Computed values

Hf3Zr2SSe9 (P3m1), neutral Se vacancy (site 7 of 9), 45-atom cell by rVV10 => calculated gap between filled and empty levels 0.000 eV
Al2AsP (C222), Sn incorporated on the As sublattice (Sn_As) (site 2 of 2), 1 out of 18 by r²SCAN => calculated gap between filled and empty levels 0.000 eV
AlB2P2As (P21), neutral P vacancy (next to 4 B), 48-atom cell by GGA-PBEsol => calculated gap between filled and empty levels 0.073 eV
β-magnesium pyrovanadate, As incorporated on the O sublattice (As_O) (site 2 of 7), 7.14% As substitution by HSE => calculated gap between filled and empty levels 1.991 eV, net spin moment of the cell 1 μB, largest spin moment on one atom 0.933 μB
GaPSe4 (P-42c), Sb incorporated on the Se sublattice (Sb_Se), 1 out of 32 by DD-RSH-CAM => calculated gap between filled and empty levels 1.330 eV, net spin moment of the cell 1 μB, largest spin moment on one atom 0.174 μB
Ga2Al6As5Sb3 (Cm) by LDA => calculated gap between filled and empty levels 0.074 eV
Pb2HfTiO6 (Cm), neutral O vacancy (site 2 of 4), 30-atom cell by PBEsol0 => calculated gap between filled and empty levels 2.217 eV
trititanium aluminide (P63/mmc), neutral Al antisite on the Ti site (Al_Ti), supercell of 24 atoms by TPSS => calculated gap between filled and empty levels 0.000 eV
EuKNaNbO5 (P4/nmm), W incorporated on the Nb sublattice (W_Nb), 1 out of 4 by PBE0 => calculated gap between filled and empty levels 0.721 eV, net spin moment of the cell 25 μB, largest spin moment on one atom 6.225 μB
chalcopyrite CdGeAs2 (I-42d) by GGA-PBEsol => calculated gap between filled and empty levels 0.028 eV
inverse perovskite Ba3OPb (Pm-3m) by MS-B86bl => calculated gap between filled and empty levels 0.000 eV
KTlTe2 (I4/mcm), Pb substituting for Tl, 1 in 8 by r²SCAN+rVV10 => calculated gap between filled and empty levels 0.000 eV
In7NP6 (Imm2), neutral vacancy on the In sublattice (V_In) (site 4 of 4), supercell of 28 atoms by HSE (remark: doubtful: the moment doesn't fit the electron count, so bands are partly filled on this k-mesh) => calculated gap between filled and empty levels 0.000 eV, net spin moment of the cell 1.25 μB, largest spin moment on one atom 0.589 μB
Cd2HgTe3 (C2), neutral Cd interstitial, 24-atom cell by HSE12s => calculated gap between filled and empty levels 0.188 eV
strontium tellurate (C2/c) by r²SCAN (remark: doubtful: two programs disagree under PBEsol) => calculated gap between filled and empty levels 2.224 eV
S3Se7Sn3Zr2 (Cm), neutral F interstitial defect (F_i), supercell of 30 atoms by LDA => calculated gap between filled and empty levels 0.000 eV
As5B2Ga4Sb (P3m1), neutral vacancy on the As sublattice (V_As) (site 1 of 5), supercell of 36 atoms by LDA => calculated gap between filled and empty levels 0.000 eV
GeHg2P4Si (I-4), C incorporated on the P sublattice (C_P), 1 out of 20 by HSE => calculated gap between filled and empty levels 0.000 eV
As5Ga2In4P (P1) by GAM => calculated gap between filled and empty levels 0.130 eV
Al2BInP4 (Pm), Sn incorporated on the P sublattice (Sn_P) (site 4 of 4), 1 out of 16 by LDA => calculated gap between filled and empty levels 0.000 eV
Hg7Se2Te5 (P1), Sb substituting for Te (site 2 of 5), 1 in 10 by HSE => calculated gap between filled and empty levels 0.000 eV
Cd3SSe3Zn (P3m1), As incorporated on the Se sublattice (As_Se) (site 2 of 3), 1 out of 12 by HSE => calculated gap between filled and empty levels 0.000 eV
ClEuMoO4 (C2/m), neutral vacancy on the Eu sublattice (V_Eu), supercell of 28 atoms by HSE => calculated gap between filled and empty levels 0.257 eV, net spin moment of the cell 17 μB, largest spin moment on one atom 5.937 μB
orthorhombic tungstic oxide (Pbcn), Hf incorporated on the W sublattice (Hf_W), 1 out of 8 by B3PW91 => calculated gap between filled and empty levels 0.000 eV
hexagonal lanthanum(III) bromide (P63/m), Se incorporated on the Br sublattice (Se_Br), 1 out of 18 by DD-r²SCANH => calculated gap between filled and empty levels 2.698 eV, net spin moment of the cell 1 μB, largest spin moment on one atom 0.519 μB
AsIn5P2Sb2 (Cm), O incorporated on the P sublattice (O_P), 1 out of 6 by WC => calculated gap between filled and empty levels 0.000 eV
Ag2AsO6V (P-1), Pb incorporated on the Ag sublattice (Pb_Ag) (3-fold site), 1 out of 8 by DD-RSH-CAM => calculated gap between filled and empty levels 2.770 eV, net spin moment of the cell 1 μB, largest spin moment on one atom 0.792 μB
As7Ga8P (R3), Te incorporated on the As sublattice (Te_As) (site 1 of 3), 1 out of 14 by MS-PBEl => calculated gap between filled and empty levels 0.000 eV
Cd3Hg2SeTe4 (R3m), neutral vacancy on the Cd sublattice (V_Cd) (next to 4 Te), supercell of 40 atoms by rev-vdW-DF2 => calculated gap between filled and empty levels 0.000 eV
CuGeF6 (P-1) by HISS => calculated gap between filled and empty levels 6.037 eV, largest spin moment on one atom 0.883 μB
AgCuS (Cmcm), P substituting for S, 1 in 8 by r²SCAN+D3(BJ)+SOC => calculated gap between filled and empty levels 0.000 eV
HInK (R-3m) by HSE => calculated gap between filled and empty levels 0.000 eV